Calculated properties

Formula & Case & Theory & Remark & Result \\
\hline
a free-standing (100) film of 6 cation layers cut from antipolar orthorhombic (Pbca) Hf0.5Zr0.5O2 & indexed on a 10.0 × 5.2 × 5.1 Å cell, Hf and Zr in alternate planes, with 3 H2O taken up on each face per 27 Å² cell & r2SCAN+rVV10 & not checked against measurements & surface stress along the 5.06 Å cell edge (tensile positive) -1.30 N/m; surface stress component perpendicular to the 5.06 Å axis (positive in tension) -1.50 N/m; absolute off-diagonal component of the surface stress tensor, with one axis along the 5.06 Å cell edge 0.19 N/m \\
the aqueous cleavage of the Si-O bond of Si(CH3)2(OH)-OH (a cluster model of a low-k organosilicate) by HF with H3O⁺ & 3 further explicit waters, etchant at 1 mol/L, its parts already together, direct path with no adduct & ωB97M-V/SMD//B3LYP-D4 & this method missed its lab check & largest free energy barrier at 25 °C measured from the reactants or any preceding minimum 56.8 kJ mol⁻¹; log₁₀(k_TST/s⁻¹) per bond (25 °C, [preassociated etchant] = 1 M) 2.8 \\
CH3CNHC(ads) on Rh(111) & - & RPBE//rev-vdW-DF2 & the same calculation in rev-vdW-DF2 missed its lab check & reaction energy to form it from the gases CH4, NH3 and H2 4.50 eV \\
otherwise clean AlN(11-20) & reaction OH* → O* + H* (decomposition of an adsorbed fragment; the group's H moves to a surface N atom that is three or more bonds from its site, and its O atom bonds to a surface Al atom that is two bonds from its site) at two bonded surface atoms (Al-OH and N-H), 1.07 nm² cell & r2SCAN+rVV10 & charges from the smooth valence density & Bader atomic charge on the reacting N centre at the saddle point -2.21 e; Bader atomic charge on the reacting Al centre at the saddle point 2.38 e; Bader atomic charge on the reacting O centre at the saddle point -1.55 e; Bader atomic charge on the reacting H centre at the saddle point 0.55 e \\